SOGGA11 gives YNi5B2 (Immm) a density of states within about 0.4 eV of the Fermi energy of 0.553 states/eV per atom.
PBEsol gives Ag3LaZn2 (P6/mmm) a density of states within about 0.4 eV of the Fermi energy of 0.570 states/eV per atom.
mBEEF predicts that a neutral vacant Mg site in Al2HfMg (P4/mmm) (32-atom supercell) has a density of states within about 0.4 eV of the Fermi energy of 0.316 states/eV per atom.
PBEsol predicts that neutral antisite Mg on the Y sublattice in La2MgY (C2/m) (32-atom supercell) has a density of states within about 0.4 eV of the Fermi energy of 1.196 states/eV per atom.
LDA predicts that Cd incorporated on the Mn sublattice in MnS6TiZr2 (R3) (substitution level 1/4) has a density of states within about 0.4 eV of the Fermi energy of 0.498 states/eV per atom, a spin polarization ratio near the Fermi energy of -16.75 %, a total spin magnetic moment of the cell of 10.98 μ_B and a maximum spin magnetic moment on a single atom of 4.023 μ_B.
r2SCAN predicts that a neutral vacant Nb site (11-fold site) in Ga2Nb5Sb (I4/mcm) (32-atom supercell) has a density of states within about 0.4 eV of the Fermi energy of 0.470 states/eV per atom.
r²SCAN+D3(BJ)-ATM gives L12 NbRh3 a density of states within about 0.4 eV of the Fermi energy of 0.574 states/eV per atom.
OFR2 gives CaIn4Pd (P21/m) a density of states within about 0.4 eV of the Fermi energy of 0.360 states/eV per atom.
r2SCAN gives Bi incorporated on the Sn sublattice in Au4In2SbSn (I4/mmm) (substitution level 1/4) a density of states within about 0.4 eV of the Fermi energy of 0.399 states/eV per atom.
WC gives A15 InNb3 a density of states within about 0.4 eV of the Fermi energy of 1.332 states/eV per atom.
SOGGA predicts that Al6CoCu2Ir (P3m1) has a density of states within about 0.4 eV of the Fermi energy of 0.294 states/eV per atom.
PBEsol predicts that Cu incorporated on the Ir sublattice in Ir4Ni (C2/m) (substitution level 1/24) has a density of states within about 0.4 eV of the Fermi energy of 1.149 states/eV per atom.